Li$_3$Ir$_2$Ga$_3$ in R3m / DFT-r2SCAN / shortest Li–Ga bond length 2.50 Å / shortest Ir–Ga bond length 2.54 Å / nearest-neighbour Li–Li distance 2.57 Å
Zr2ZnSb in P21/m / DFT-r2SCAN / shortest Zn–Sb bond length 2.69 Å / shortest Zr–Zn bond length 2.73 Å
Mg$_8$RuAg$_2$ in Immm / DFT-r2SCAN / shortest Mg–Ag bond length 2.79 Å / shortest Mg–Ru bond length 2.79 Å / nearest-neighbour Mg–Mg distance 2.84 Å
Pd4Pt4Au in I4/mmm / DFT-r2SCAN / nearest-neighbour Pt–Pt distance 2.75 Å / shortest Pd–Pt bond length 2.76 Å / shortest Pd–Au bond length 2.79 Å
Ca$_3$Au$_4$Zn$_2$Sn$_2$ in P$\bar{3}$m1 / DFT-r2SCAN / shortest Au–Zn bond length 2.66 Å / shortest Au–Sn bond length 2.71 Å / shortest Ca–Au bond length 3.11 Å
HfTiAg2Ge4 in P4mm / DFT-r2SCAN / nearest-neighbour Ag–Ag distance 2.69 Å / nearest-neighbour Ge–Ge distance 2.69 Å / shortest Ag–Ge bond length 2.74 Å / shortest Ti–Ge bond length 2.76 Å / shortest Hf–Ge bond length 2.78 Å
Li$_2$CuPtO$_4$ in P2/m / DFT-r2SCAN / shortest Cu–O bond length 1.97 Å / shortest Pt–O bond length 2.03 Å / shortest Li–O bond length 2.08 Å
RbInSb in C2/m / r2SCAN+rVV10 / shortest In–Sb bond length 2.92 Å / shortest Rb–Sb bond length 3.48 Å
Cu$_2$V$_3$Sb(PO$_4$)$_6$ in P1 / r2SCAN+U / shortest P–O bond length 1.48 Å / shortest V–O bond length 1.88 Å / shortest Sb–O bond length 1.93 Å / shortest Cu–O bond length 1.94 Å
Sc$_4$Co in I4/m / DFT-r2SCAN / shortest Sc–Co bond length 2.72 Å
Ti$_3$AuC in Cmcm / DFT-r2SCAN / shortest Ti–C bond length 2.11 Å / shortest Ti–Au bond length 2.72 Å
K$_2$AgAl$_3$F$_{12}$ in R$\bar{3}$m / DFT-r2SCAN / shortest Al–F bond length 1.76 Å / shortest Ag–F bond length 2.48 Å / shortest K–F bond length 2.61 Å
Ni$_{12}$GeSb$_3$ in P4/mmm / DFT-r2SCAN / shortest Ni–Ge bond length 2.49 Å / nearest-neighbour Ni–Ni distance 2.49 Å / shortest Ni–Sb bond length 2.59 Å
HfTiSi in P4/nmm / DFT-r2SCAN / nearest-neighbour Ti–Ti distance 2.66 Å / shortest Ti–Si bond length 2.67 Å / shortest Hf–Si bond length 2.76 Å
YIr$_6$Ge$_4$ in P$\bar{6}$m2 / DFT-r2SCAN / shortest Ir–Ge bond length 2.44 Å / shortest Y–Ge bond length 3.09 Å
HfRh$_5$In$_4$ in P4/mmm / DFT-r2SCAN / shortest Hf–Rh bond length 2.76 Å / shortest Rh–In bond length 2.77 Å
Mg$_2$Au$_2$Al$_3$ in C2/m / DFT-r2SCAN / shortest Au–Al bond length 2.54 Å / shortest Mg–Au bond length 2.80 Å
Sc$_3$TaCo$_4$ in P4/mmm / DFT-r2SCAN / shortest Ta–Co bond length 2.61 Å / shortest Sc–Co bond length 2.68 Å
Zr$_4$NS in I4$_1$md / DFT-r2SCAN / shortest Zr–N bond length 2.28 Å / shortest Zr–S bond length 2.45 Å
Zr3Fe2Pd2As4 in Pm / DFT-r2SCAN / shortest Fe–As bond length 2.44 Å / nearest-neighbour Fe–Fe distance 2.49 Å / shortest Pd–As bond length 2.49 Å / shortest Zr–As bond length 2.62 Å / shortest Zr–Fe bond length 2.73 Å
Ce$_2$AcUS$_8$ in Pmmm / DFT-r2SCAN / shortest U–S bond length 2.68 Å / shortest Ce–S bond length 2.79 Å / shortest Ac–S bond length 2.99 Å
Cs3Be2Br8 in R-3m / r2SCAN+rVV10 / shortest Be–Br bond length 2.18 Å / shortest Cs–Br bond length 3.61 Å
Cu₂RhSeS₂ in C2/m, no. 12 / DFT-r2SCAN / shortest Cu–S bond length 2.22 Å / shortest Cu–Se bond length 2.35 Å / shortest Rh–S bond length 2.36 Å
Zr$_4$PdZn in I422 / DFT-r2SCAN / shortest Pd–Zn bond length 2.63 Å / shortest Zr–Pd bond length 2.87 Å
Sc$_3$Ni$_4$ in R$\bar{3}$ / DFT-r2SCAN / shortest Sc–Ni bond length 2.55 Å / nearest-neighbour Ni–Ni distance 2.59 Å
SrH$_2$BrF$_8$ in P$\bar{1}$ / DFT-r2SCAN / shortest H–F bond length 1.09 Å / shortest Br–F bond length 1.84 Å / shortest Sr–F bond length 2.45 Å
NiCuZn$_4$ in C2/m / DFT-r2SCAN / shortest Ni–Zn bond length 2.48 Å / shortest Cu–Zn bond length 2.52 Å
Rb2HgGa2Cl6 in P-1 / r2SCAN+rVV10 / shortest Ga–Cl bond length 2.22 Å / shortest Rb–Cl bond length 3.30 Å / shortest Hg–Cl bond length 3.35 Å
Tl$_4$SeS in C2/m / r2SCAN+rVV10 / shortest Tl–S bond length 2.91 Å / shortest Tl–Se bond length 3.01 Å
C$_{16}$H$_{16}$NO$_2$Ru in P$\bar{1}$ / r2SCAN+rVV10 / shortest H–C bond length 1.08 Å / shortest C–O bond length 1.16 Å / shortest N–C bond length 1.34 Å / nearest-neighbour C–C distance 1.39 Å / shortest Ru–C bond length 1.84 Å
La$_4$SiBiTe$_2$ in P2/m / r2SCAN+rVV10 / shortest La–Si bond length 3.08 Å / shortest La–Bi bond length 3.22 Å / shortest La–Te bond length 3.25 Å
RbEu(SO4)2 in C2/c / DFT-r2SCAN / shortest S–O bond length 1.48 Å / shortest Eu–O bond length 2.41 Å / shortest Rb–O bond length 3.02 Å